DFT results

Crystal  Space group  Method  Result
NbV$_{2}$Mo  P4/mmm, #123  r²SCAN  electrons per atom (filled shells, Nb 4d) 4.4; band centre from the Fermi level (filled shells, Nb 4d) -1.86 eV; electrons per atom (filled shells, V 3d) 3.9; band centre from the Fermi level (filled shells, V 3d) -1.46 eV; electrons per atom (filled shells, Mo 4d) 5.4; band centre from the Fermi level (filled shells, Mo 4d) -2.10 eV
Na$_{2}$PdH$_{6}$  Fm$\bar{3}$m, #225  r²SCAN  electrons per atom (filled shells, Pd 4d) 9.0; band centre from the valence band top (filled shells, Pd 4d) -2.61 eV; electrons per atom (filled shells, H 1s) 1.3; band centre from the valence band top (filled shells, H 1s) -1.74 eV
AuCl5  Cmcm  r²SCAN+rVV10  electrons per atom (filled shells, Au 5d) 9.0; band centre from the valence band top (filled shells, Au 5d) -4.19 eV; electrons per atom (filled shells, Cl 3p) 5.2; band centre from the valence band top (filled shells, Cl 3p) -2.47 eV
Zr$_{3}$CoNiRhAl$_{3}$  P$\bar{6}$, #174  r²SCAN  electrons per atom (filled shells, Rh 4d) 8.3; band centre from the Fermi level (filled shells, Rh 4d) -3.01 eV; electrons per atom (filled shells, Al 3p) 2.4; band centre from the Fermi level (filled shells, Al 3p) -2.88 eV
Na3Ag5Br8  R-3m  r²SCAN+rVV10  electrons per atom (filled shells, Ag 4d) 9.9; band centre from the valence band top (filled shells, Ag 4d) -2.44 eV; electrons per atom (filled shells, Br 4p) 5.6; band centre from the valence band top (filled shells, Br 4p) -2.81 eV
C$_{4}$H$_{16}$ClI$_{5}$N$_{8}$S$_{4}$  P2$_{1}$/c, #14  r²SCAN+rVV10  electrons per atom (filled shells, S 3p) 3.8; band centre from the valence band top (filled shells, S 3p) -4.13 eV; electrons per atom (filled shells, I 5p) 5.4; band centre from the valence band top (filled shells, I 5p) -0.94 eV; electrons per atom (filled shells, Cl 3p) 5.6; band centre from the valence band top (filled shells, Cl 3p) -1.82 eV
Li$_{6}$AsS$_{5}$At  P1, #1  r²SCAN  electrons per atom (filled shells, As 4s) 1.4; band centre from the valence band top (filled shells, As 4s) -12.71 eV; electrons per atom (filled shells, As 4p) 2.7; electrons per atom (filled shells, S 3p) 5.0; band centre from the valence band top (filled shells, S 3p) -1.56 eV; electrons per atom (filled shells, At 6p) 5.6
L21 YPd$_{2}$Sn  -  r²SCAN  electrons per atom (filled shells, Sn 5p) 2.9; band centre from the Fermi level (filled shells, Sn 5p) -3.06 eV